Calculated properties

In3Al3SbP2As3 (P31m)
functional: PET-OMat-S+D3(BJ) (machine-learned potential)
average volume per atom: 25 Å³/atom